Crystal; Space group; Case; Functional; Result
CsHg2; #74; r2SCAN-relaxed structure, a < b < c; r2SCAN + SOC; "product ρλ of resistivity and mean free path (constant mean free path, along a) 27.2 ×10⁻¹⁶ Ω m²; product ρλ of resistivity and mean free path (constant mean free path, along b) 35.9 ×10⁻¹⁶ Ω m²; product ρλ of resistivity and mean free path (constant mean free path, along c) 40.2 ×10⁻¹⁶ Ω m²; product ρλ of resistivity and mean free path (constant mean free path, from the conductivity's mean over directions) 33.5 ×10⁻¹⁶ Ω m²"
ScSn2; #141; crystal structure from r2SCAN; r²SCAN; "product ρλ of resistivity and mean free path (constant mean free path, along a) 13.3 ×10⁻¹⁶ Ω m²; product ρλ of resistivity and mean free path (constant mean free path, along c) 33.8 ×10⁻¹⁶ Ω m²; product ρλ of resistivity and mean free path (constant mean free path, from the conductivity's mean over directions) 16.7 ×10⁻¹⁶ Ω m²"
BaNi2P4; #139; crystal structure from r2SCAN; HSE06; "product ρλ of resistivity and mean free path (constant mean free path, along a) 21.5 ×10⁻¹⁶ Ω m²; product ρλ of resistivity and mean free path (constant mean free path, along c) 22.7 ×10⁻¹⁶ Ω m²; product ρλ of resistivity and mean free path (constant mean free path, from the conductivity's mean over directions) 21.9 ×10⁻¹⁶ Ω m²"
Hf2PdH2; #139; crystal structure from r2SCAN; PBEsol; "product ρλ of resistivity and mean free path (constant mean free path, along a) 8.22 ×10⁻¹⁶ Ω m²; product ρλ of resistivity and mean free path (constant mean free path, along c) 8.73 ×10⁻¹⁶ Ω m²; product ρλ of resistivity and mean free path (constant mean free path, from the conductivity's mean over directions) 8.38 ×10⁻¹⁶ Ω m²"